Q: What does r2SCAN give for tetragonal AgInGeSe4 in I-4, no. 82?
A: The ΔHf is -0.44 eV/atom.

Q: What does r2SCAN give for trigonal TlAgMg2Te3 in P3m1, no. 156?
A: The volumetric mass density is 5.47 g cm⁻³, the energy relative to competing phases is 60 meV per atom and the E_coh is 2.83 eV/atom.

Q: What does a calculation of effective masses (r2SCAN on HSE06's structure, without spin-orbit coupling) give for β-GaN?
A: The smallest principal effective mass of holes is 0.92 m_e, the maximum eigenvalue of the hole effective-mass tensor is 0.92 m_e, the splitting between the top two valence bands at the VBM is 0.00 eV, the minimum energy separation to the next conduction band for states near the CBM is 5.00 eV and the minimum energy spacing between the highest and second-highest valence bands near the band edge is 0.00 eV.
In experiments on GaN (wurtzite, P63mc), the hole mass is 0.8 m_e.

Q: What does rev-vdW-DF2 give for rhombohedral Y2SiI2 in R-3m, no. 166?
A: The ΔHf is -1.21 eV/atom.